DFT results

- C14H17NO2 [P21]: r2SCAN+rVV10 mean atoms-in-molecules (AIM) basin volume for C 8.9 Å3, mean atoms-in-molecules (AIM) basin volume for H 6.3 Å3, mean atoms-in-molecules (AIM) basin volume for O 16.5 Å3, mean atoms-in-molecules (AIM) basin volume for N 11.0 Å3
- monoclinic SrBrCl [P21/m, No. 11]: r2SCAN with spin–orbit coupling magnitude of the valence-band spin splitting 0.00 meV, α (VB spin splitting) 0.00 eV Å, spin splitting Δ_CB 0.00 meV, spin-splitting coefficient α for conduction electrons 0.00 eV Å
- hexagonal AlCuGd [P-62m, No. 189]: r2SCAN spontaneous magnetization 1.55 T, spin polarization of the density of states at the Fermi level 4 % [experiment: saturation moment per atom = 2.33 μB (Fe2P type, printed per rare-earth atom)]
- trigonal ordered Hf0.75Zr0.25Al2 [P3m1, No. 156]: r2SCAN L* value 79, color coordinate a* -1, CIELAB yellow-blue coordinate b* 0.00, chroma in the CIE L*a*b* colour space 1
- CuCrTiS4 [P2]: r2SCAN volume 17.3 Å³ per atom
- orthorhombic In2RhZr [Cmcm, No. 63]: r2SCAN PDOS(E_F) of zirconium 4d orbitals per eV per atom of Zr 0.50, PDOS(E_F) of rhodium 4d orbitals per eV per atom of Rh 0.16, PDOS(E_F) of indium 5s orbitals per eV per atom of In 0.019, PDOS(E_F) of indium 5p orbitals per eV per atom of In 0.14
- monoclinic InCa2LiO4 [P2/m, No. 10]: HSE06 calculated E_g (direct) 4.35 eV, calculated E_g^SOC 4.32 eV
- rhombohedral Au3K3As2 [R-3m, No. 166]: r2SCAN+rVV10 electron effective mass in the ab plane 0.16 mₑ, electron effective mass along [001] 2.2 mₑ